DFT results

SiGe [F-43m], recoiling Ge atom, bonded to 4 Si, 144-atom cell at 0 K, kicked about 3° off [111], 68° from pointing at a bonded neighbour, on a line that passes 2.1 Å from the Si atom 4.1 Å ahead, one trajectory after a recoil of 13.1 eV / r2SCAN molecular dynamics / t(E_pot,max) 248.7 fs / displacement of the primary knock-on atom from its lattice site at maximum potential energy 5.23 angstrom / minimum Ge–Ge distance reached in the cell 2.40 angstrom / Ge–Si distance of closest approach in the simulation cell 2.19 angstrom / minimum Si–Si distance reached in the cell 2.39 angstrom
Si (silicon) [Fd3̄m, no. 227], Si recoil, bonded to 4 Si, 144-atom cell at 0 K, kicked along [-1 -0.32 -0.49], 54° from pointing at a bonded neighbour, on a line that passes 0.6 Å from the Si atom 4.5 Å ahead, one trajectory after a recoil of 15.7 eV / r2SCAN molecular dynamics / t(E_pot,max) 89.0 fs / displacement of the primary knock-on atom from its lattice site at maximum potential energy 3.85 angstrom / minimum Si–Si distance reached in the cell 1.89 angstrom